Simulation summary

compound, system, method, remark, result
"fluorinated beta-Ga2O3(010), 11.6 F/nm²", "ligand transfer F* + SiHCl(CH3)2 → H* + SiFCl(CH3)2, which hands H to a top Ga atom (originally bonded to 3 F and 2 O), 1.37 nm² cell", ωB97M-V//r²SCAN+rVV10, "r2SCAN+rVV10 missed its lab check on barriers; a more strongly bound state lies off this path; the surface is metastable, as it has a lower form", overall barrier including desorption (largest rise from any state to a later one) 0.98 eV
α-cristobalite SiO2(101) surface with a single-silanol density of 4.9 nm⁻², "reaction O-H* + Mn(EtCp)2 → O-Mn(EtCp)* + EtCpH (first ligand exchange), 1.63 nm² cell", HSE06-D3(BJ)//r²SCAN+rVV10, "r2SCAN+rVV10 missed its lab check on barriers; a higher saddle may lie on the way; a spin crossing wasn't calculated; the path ends above the lowest product, and the step's own rise may be far lower", overall energy barrier including desorption (largest rise from any state to a later one) 1.09 eV
outward diffusion of N at the Al-terminated Al3Ti(110) surface, "the most weakly bound atom of an adsorbed layer of 5.7 N atoms/nm² (4 per cell), with the others left on the surface, from its most stable site 2.15 to 5 Å deep to that up to 2.15 Å deep", RPBE on rescaled rev-vdW-DF2 geometries, not checked against measurements; a lower route may have been missed, ZPE-uncorrected overall barrier 0.83 eV
5-coordinated surface site of ScF3 (100), "ligand transfer F* + BBr3 → Br* + BFBr2, which hands Br to a top Sc atom (originally bonded to 5 F), 1.62 nm² cell", HSE06-D3(BJ)//r²SCAN+rVV10, r2SCAN+rVV10 missed its lab check on barriers; a higher saddle may lie on the way; a lower path may exist; a more strongly bound state lies off this path; the saddle covers only a later part of the step, overall barrier including desorption (largest rise from any state to a later one) 1.42 eV